Task: estimate the r2SCAN-D4//ωB97X-D3(BJ) result for dissociative ionization of gaseous POCl into PO + Cl⁺ + 2 e⁻ by electron impact (remark: not checked against measurements).
Answer: 0 K thermochemical limit for the reaction 16.87 eV

Task: estimate the r2SCAN-D4//ωB97X-D3(BJ) result for the gas-phase ion-pair formation e⁻ + Ir(PF3)2 → Ir(PF3)⁺ + PF3⁻ + e⁻ (remark: not checked against measurements; includes a large, rough spin-orbit shift).
Answer: 0 K thermochemical limit for the reaction 10.25 eV

Task: estimate the DD-r2SCAN result for interstitial C in monoclinic HfO2 in P21/c (net spin 0 μB at charge +4 and 1 μB at charge +3, in a metastable form at charge +4) (remark: one charge is never the lowest (negative U); such values missed their lab check).
Answer: classical (Franck-Condon) emission energy for radiative electron capture at charge +4 1.59 eV and vertical excitation energy from the defect level to the CBM, initial charge state +3 6.05 eV

Q: What does rev-vdW-DF2 give for CHCCHCHCCH* on Ru(10-11)?
A: The d_min(C–Ru), adsorbate C to surface Ru is 2.03 angstrom and the d_max(C-C) within the adsorbate is 1.44 angstrom.

Q: What does r2SCAN+rVV10 give for wz-GaN:Mg,Hf with 8.33% Mg and 8.33% Hf as percentages of all cation sites ((0001) layer biaxially strained by 0%, one Ga₄₀Mg₄Hf₄N₄₈ quasirandom cell, no configurational averaging)?
A: The volume per cation is 23.42 Å^3, the c/a is 1.607, the mean wurtzite internal parameter u is 0.3806 and the mean in-plane stress (tensile positive) is 0.0 GPa.

Q: What does PBEsol on r2SCAN+rVV10 geometries give for perovskite-structured SrTiO₃ ((111) film clamped to the lattice of SrNbO3, space group Cc, pseudocubic axes a ≤ b ≤ c) (remark: this method missed its lab check)?
A: The optical relative permittivity parallel to a is 5.66, the ε^∞_bb is 5.79 and the optical-frequency dielectric constant for E ∥ c is 5.81.

Task: estimate the HSE06 ΔSCF on r2SCAN geometries result for interstitial F next to interstitial O in diamond cubic Si in Fd-3m (charge +1, atom: O with 2 Si at 1.61 to 1.66 Å, part of the defect) (remark: such values missed their lab check; one k-point can split like atoms by about 0.3 eV).
Answer: O 1s core-level shift with respect to the oxygen interstitial in the 0 charge state 0.89 eV

Q: What does LDA on rescaled PBEsol geometries give for AlRu(201) in Pm-3m (unreconstructed, vicinal to Al-ended (100), lowest-energy edge termination in PBEsol at midway chemical potentials, whose least coordinated atom is Al with 6 neighbours, with 0.5 more Al atoms per period than the crystal and its terraces would have) (remark: not checked against measurements)?
A: The work function φ is 4.08 eV.

Q: What does r2SCAN give for Zr5ZnSb3 in P63/mcm (r2SCAN structure)?
A: The ⟨vF⟩ is 3.73 ×10⁵ m/s.

Task: estimate the PBEsol ΔSCF on HSE06 geometries result for an N atom (bonded to 1 Al at 1.90 Å and 3 Ga at 1.95 Å; 0.9 Å into the GaN from the interface at the N face (000-1) of GaN) in a stack of pseudomorphic Al0.25Ga0.75N on GaN(0001) (remark: atoms' shifts narrowly missed their lab check; one small model of the interface; the alloy is an ordered stand-in).
Answer: N 1s BE shift (reference: mean peak position inside the GaN) -0.12 eV, initial-state N 1s binding-energy shift with respect to the average line position in the GaN interior -0.25 eV and final-state part of the N 1s CLS (vs. GaN interior mean) 0.13 eV

Q: What does r2SCAN give for a Ga atom (bonded to 4 O; to 5 O without the defect; 3.80 Å from the defect) at interstitial H (charge -1; as H on metal; nearest metals Ga at 1.5 Å, Ga at 2.9 Å, Ga at 2.9 Å, Ga at 3.0 Å and Ga at 3.3 Å) in amorphous Ga₂O₃ (remark: such values missed their lab check; a learned potential made the glass; usually not the lowest form at this charge)?
A: The C_Q(⁷¹Ga) is 10.4 MHz and the electric field gradient asymmetry parameter is 0.82.

Task: estimate the HSE06 result for H_Se in free-standing monolayer 1T-ZrSe₂ (remark: such sites, shapes and spins missed their lab check).
Answer: total spin magnetization for charge state +1 0.0 Bohr magnetons, shortest H–Zr bond length, charge state +1 2.32 angstrom and net Bader charge of H in the +1 charge state -0.66 e

Task: estimate the HSE06+D3(BJ)//r2SCAN+rVV10 result for Ag_2 adsorbed on 4H-SiC(0001) precovered with 1 ML of H (one atop each topmost Si) (lowest-energy geometry found, no chemical reaction with the support) (remark: the same calculation in r2SCAN+rVV10 missed its lab check).
Answer: cluster binding energy per atom vs. separated adatoms on the surface (positive = bound) 0.74 eV, adatom detachment energy (one atom, final state an isolated adatom) 1.47 eV and per-atom atomisation energy of the adsorbed cluster into gas-phase atoms, leaving the clean slab 1.12 eV

Q: What does r2SCAN-D4//ωB97X-D3(BJ) give for the dissociation of an isolated IrI(CO)₂ molecule into Ir(CO)₂ and I⁻ upon capture of a free electron (remark: not checked against measurements)?
A: The 0 K thermochemical limit for the reaction is 0.03 eV.

Q: What does PBE0-D3(BJ) on r2SCAN+rVV10 geometries give for one N2 molecule in amorphous organosilicate dielectric (SiCOH) with a CH₂ bridge fraction of 0.25 (model composition Si₃₂C₁₆O₄₈H₃₂) (remark: not checked against measurements; the glass is a bond-switching model)?
A: The E_sol (most stable site, vs. free gas, < 0 if bound, median of 5 cells) is -0.28 eV.

Task: estimate the r2SCAN+rVV10 result for a C atom (bonded to 3 C and Mg; one of 2 alike) of gaseous bis(ethylcyclopentadienyl)magnesium (Mg(EtCp)2) (isolated, in vacuum).
Answer: minimum C–C bond length 1.42 angstrom, longest C–C bond length 1.50 angstrom and interatomic distance between bonded C and Mg atoms 2.33 angstrom